compound  symmetry  system  method  remark  result
CaPdCu2  R3m  -  PBEsol  -  cell volume per atom 18.2 Å3/atom
VCu₇  Fm3̄m, no. 225  -  PET-OMat-S (machine-learned potential)  without LO-TO splitting  ω_max(Γ) 270 cm⁻¹
PdPt₂Bi₂  R3̄m, no. 166  (0001)-plane biaxial strain: +1%  r2SCAN  -  DOS near EF (about ±0.2 eV) 0.407 states/eV per atom; E(ε) − E(0) 2.195 meV/atom; average of the two in-plane principal stresses (tension taken as positive) 1.599 GPa
LaTaN₂O  Ima2, no. 46  -  MACE-MPA-0 (machine-learned potential)  -  E_f -2.05 eV/atom